First-principles data

Within r2SCAN, H interstitial defect in amorphous InGaZnO4 (charge: -1, geometry: hydroxyl, O–Ga: 1.89 Å, O–In: 2.25 Å, H to next O: 1.83 Å) (remark: a learned potential made the glass; this method's wavenumbers just missed their lab check) is found to have an O-H stretching mode frequency (harmonic) of 3326 cm^-1, an O–H bond length of 0.984 Å and a Bader charge of the hydrogen atom of 0.61 e.